Simulation summary

crystal, symmetry, system, functional, remark, result
Pd₂NiSn₄, No. 166, "(101̄1) slab, thickness t = 14.4 Å", PBEsol, -, DOS near EF (about ±0.2 eV) 0.469 states/eV per atom
SrIrO4, C2/c, "(001) surface, 10.2 Å film", PBEsol, -, DOS near EF (about ±0.2 eV) 0.554 states/eV per atom
PtAg, -, "(110) film, about 8 Å thick ({100} on the underlying cubic axes), with Au for the outermost Ag", BEEF-vdW, -, DOS near EF (about ±0.2 eV) 0.737 states/eV per atom
Sr2P, R-3m, "(11-20) surface, 8.8 Å film", PBEsol, -, DOS near EF (about ±0.2 eV) 0.367 states/eV per atom
Fe₂Co₂PtNi, No. 164, "(101̄0) slab, thickness t = 14.0 Å", PBEsol, -, DOS near EF (about ±0.2 eV) 0.784 states/eV per atom; spin polarization P close to the Fermi level -54.09 %; max. atomic spin moment ms 2.946 μ_B
Pt₃AgCu₈, No. 12, "(001) slab, thickness t = 19.2 Å", PBEsol, -, DOS near EF (about ±0.2 eV) 0.375 states/eV per atom
MgFeIr₂, No. 225, "(110) slab, thickness t = 6.4 Å", r2SCAN, -, DOS near EF (about ±0.2 eV) 0.821 states/eV per atom; spin polarization P close to the Fermi level -10.46 %; max. atomic spin moment ms 3.380 μ_B
Zr₃RhPd₂Al₃, No. 189, "(101̄0) slab, thickness t = 12.4 Å", BEEF-vdW, -, DOS near EF (about ±0.2 eV) 0.796 states/eV per atom
Ca₅Pd₂, No. 15, "(001) slab, thickness t = 7.6 Å", PBEsol, -, DOS near EF (about ±0.2 eV) 0.603 states/eV per atom
HfZrNbS₆, No. 149, -, vdW-DF3-opt2, -, DOS near EF (about ±0.2 eV) 0.486 states/eV per atom
Ba₃LaO₄, No. 139, "(100) slab, thickness t = 13.4 Å", r2SCAN, -, DOS near EF (about ±0.2 eV) 0.309 states/eV per atom
MgPdGa, No. 189, "(101̄0) slab, thickness t = 21.3 Å", vdW-DF-cx, -, DOS near EF (about ±0.2 eV) 0.338 states/eV per atom
BaAu₃Si, No. 160, "(112̄0) slab, thickness t = 10.1 Å", HSE03, "doubtful: the cells may differ in a second way, such as a distortion that only some of them made, so their differences needn't come from the stated change", DOS near EF (about ±0.2 eV) 0.504 states/eV per atom
CaAuGa, -, "(100) film, about 8 Å thick (on the ordered crystal's own axes)", PBEsol, -, DOS near EF (about ±0.2 eV) 0.685 states/eV per atom
Ru₄Ir₄Ni, No. 139, "(100) slab, thickness t = 8.0 Å", HSE06, -, DOS near EF (about ±0.2 eV) 0.831 states/eV per atom
Ta₃WSe₈, No. 8, "ultrathin sheet, 1-layer", WC, -, DOS near EF (about ±0.2 eV) 0.482 states/eV per atom